First-principles data

| crystal | case | method | remark | result |
|---|---|---|---|---|
| Cl-covered Si(001)-2×1 | reaction SiH4(g) + Cl* → SiH3* + HCl(g) (exchange with a surface group; the two bonds swap partners) at a surface Ge atom next to Si, 2.36 nm² cell | ωB97M-V//r²SCAN+rVV10 | not checked against measurements; a higher saddle may lie on the way; other bonds change too; the saddle covers only a later part of the step | E$_a$ (relative to the adsorbed state) 1.71 eV; E$_{TS}$ relative to separated reactants 1.55 eV; reverse barrier from the adsorbed products 1.31 eV |
| OH-terminated amorphous SiO$_2$ (4.1 OH nm⁻²) | reaction O-H* + SiHCl3 → O-SiCl3* + H2, lateral cell area: 1.45 nm² | rev-vdW-DF2//r²SCAN+rVV10 | r2SCAN+rVV10 missed its lab check on barriers; one patch of a glass that a learned potential made; the slab has a lower form | activation energy E$_a$ referenced to the adsorbed state 1.23 eV; E$_{TS}$ relative to the separated reactants 0.65 eV |
| β-Si$_3$N$_4$(0001), surface coverage 6.0 NH$_2$ nm⁻² and 6.0 NH nm⁻² | reaction N-Si(SiCl3)Cl2* + H → N-Si(SiCl3)Cl* + HCl (ligand's removal by a hydrogen atom; following N-H* + Si2Cl6 → N-Si(SiCl3)Cl2* + HCl; the grafted Si is bonded to one NH of the surface; SiCl3 = trichlorosilyl), 1.50 nm² slab cell | rev-vdW-DF2//r²SCAN+rVV10 | not checked against measurements | E$_a$ (relative to the adsorbed state) 0.34 eV; E$_{TS}$ relative to separated reactants 0.22 eV; reverse barrier from the adsorbed products 0.49 eV; ΔE‡_overall, largest rise from any state to a subsequent one, desorption step included 0.34 eV |
| Si(001) 2×1 surface without co-adsorbates | reaction CH2* → CH* + H* (decomposition of an adsorbed fragment; the group's H moves to a surface Si atom that is two bonds from its site) bridging the two atoms of one dimer (Si and Si), 2.36 nm² slab cell | rev-vdW-DF2//r²SCAN+rVV10 | r2SCAN+rVV10 missed its lab check on barriers | reaction barrier 2.17 eV; activation energy of the reverse reaction 1.63 eV |